First-principles data

1. LaY$_{2}$Se$_{4}$ (space group Cmcm): r2SCAN+rVV10 λ at the reflectance dip 720 nm, minimum reflectance of the dip 12 %
2. MgAgIn$_{2}$ (space group R$\bar{3}$m): r2SCAN λ at the reflectance dip 520 nm, minimum reflectance of the dip 78 %
3. triclinic Mn$_{4}$Al$_{11}$: r2SCAN λ at the reflectance dip 510 nm, minimum reflectance of the dip 50 %
4. Ca4Te3 (space group R-3m): r2SCAN+rVV10 λ at the reflectance dip 480 nm, minimum reflectance of the dip 15 %
5. AuCdSb (space group F$\bar{4}$3m): r2SCAN λ at the reflectance dip 680 nm, minimum reflectance of the dip 48 %
6. CsScCl$_{3}$ (space group P6$_{3}$/mmc): r2SCAN+rVV10 λ at the reflectance dip 530 nm, minimum reflectance of the dip 6 %
7. Sc$_{2}$ZnAl$_{3}$ (space group Fmmm): r2SCAN λ at the reflectance dip 450 nm, minimum reflectance of the dip 43 %
8. Ca$_{3}$Cu$_{4}$Zn$_{2}$ (space group C2/m): r2SCAN λ at the reflectance dip 670 nm, minimum reflectance of the dip 69 %
9. Sr2Zn3Al4Ge (space group P-4m2): r2SCAN λ at the reflectance dip 520 nm, minimum reflectance of the dip 54 %
10. Y$_{2}$RuAuGa$_{4}$ (space group Amm2): r2SCAN λ at the reflectance dip 400 nm, minimum reflectance of the dip 47 %
11. NbCrMnAl (space group F-43m): r2SCAN λ at the reflectance dip 520 nm, minimum reflectance of the dip 52 %
12. Ba$_{7}$Pd$_{2}$In$_{2}$ (space group Cmmm): r2SCAN λ at the reflectance dip 400 nm, minimum reflectance of the dip 35 %
13. ZrRh$_{4}$Zn$_{2}$Ga (space group P4/mmm): r2SCAN λ at the reflectance dip 650 nm, minimum reflectance of the dip 48 %
14. LaMg$_{8}$Ni$_{4}$ (space group I4/mmm): r2SCAN λ at the reflectance dip 610 nm, minimum reflectance of the dip 54 %
15. Sc$_{4}$Pt$_{7}$Ga$_{6}$ (space group Im$\bar{3}$m): r2SCAN λ at the reflectance dip 520 nm, minimum reflectance of the dip 44 %
16. HfPd$_{6}$Cu$_{5}$ (space group Cmmm): r2SCAN λ at the reflectance dip 560 nm, minimum reflectance of the dip 57 %
17. Rb$_{3}$K$_{2}$BaBr$_{6}$ (space group C2/m): r2SCAN+rVV10 λ at the reflectance dip 610 nm, minimum reflectance of the dip 2 %
18. CaNiO$_{3}$ (space group R$\bar{3}$c): r2SCAN+U λ at the reflectance dip 630 nm, minimum reflectance of the dip 35 %
19. Ti3Mo (space group Fm-3m): r2SCAN λ at the reflectance dip 410 nm, minimum reflectance of the dip 47 %
20. Ba$_{4}$Pd$_{3}$Zn (space group Pmm2): r2SCAN λ at the reflectance dip 420 nm, minimum reflectance of the dip 41 %
21. beta-Ni$_{3}$Sb: r2SCAN λ at the reflectance dip 510 nm, minimum reflectance of the dip 35 %
22. Mg$_{2}$Cu$_{7}$Al$_{12}$ (space group P$\bar{6}$): r2SCAN λ at the reflectance dip 550 nm, minimum reflectance of the dip 70 %
23. SrAg$_{2}$InSn (space group Imm2): r2SCAN λ at the reflectance dip 660 nm, minimum reflectance of the dip 46 %
24. WNiPt (space group Imm2): r2SCAN λ at the reflectance dip 740 nm, minimum reflectance of the dip 57 %